DFT results

With r²SCAN+rVV10, we obtain for the reaction Si-O + H2S → Si-SH + H-O of one molecule with one Si-O bond in low-k organosilicate glass (SiCOH) with a 1:3 CH3:Si ratio (Si30C10O55H30 supercell) (post-reaction structure for one scissile bond (1.63 Å, chosen for a low TS), attacked Si center bound to 4 O, leaving-group O to 2 Si at 126° to the scissile bond) (remark: the glass is a bond-switching model) a QTAIM charge of the attacked Si center of 3.13 e, a Bader charge on the leaving O atom of -1.47 e, a Bader charge of the sulfur from the molecule of -0.64 e and an atoms-in-molecules (AIM) net charge of the transferred hydrogen of 0.65 e.
With r²SCAN+rVV10, we obtain for the reaction Si-C + HBr → Si-Br + H-C of one molecule with one Si-C bond in amorphous SiOCN containing 11 atomic percent hydrogen (modeled as Si40O40N18C10H14) (at one 1.88 Å bond picked as typical, with the attacked Si bonded to 2 O, 1 N and 1 C, and the leaving C to 2 H and 2 Si at angles of 106°, 106° and 129° to the bond, at the transition state) (remark: the glass is a bond-switching model) a QTAIM charge of the attacked Si center of 3.10 e, a Bader charge on the leaving C atom of -1.23 e, a Bader charge of the bromine from the molecule of -0.62 e and an atoms-in-molecules (AIM) net charge of the transferred hydrogen of 0.25 e.
Calculations on the reaction Si-O + CH3OH → Si-OCH3 + H-O of one molecule with one Si-O bond in porous organosilica glass (SiCOH) with Me/Si = 2/3 (simulation cell: Si27C18O45H54) (IS, molecule beside a single 1.61 Å bond chosen for low E_TS, 4 O around the attacked Si and 2 Si around the leaving O, whose other bond lies at 148° to this one) with r²SCAN+rVV10 (remark: the glass is a bond-switching model) yield a QTAIM charge of the attacked Si center of 3.27 e, a Bader charge on the leaving O atom of -1.64 e, a Bader charge of the oxygen from the molecule of -1.16 e and an atoms-in-molecules (AIM) net charge of the transferred hydrogen of 0.60 e.
Calculations on the reaction Si-O + H2S → Si-SH + H-O of one molecule with one Si-O bond in HfSiO4 with an amorphous structure (clean amorphous host at a representative Si–O bond (1.66 Å), attacked Si environment 4 O, leaving O environment 1 Si + 2 Hf at 100° and 101° to the bond) with r²SCAN+rVV10 (remark: a learned potential made the glass) yield a QTAIM charge of the attacked Si center of 3.21 e and a Bader charge on the leaving O atom of -1.45 e.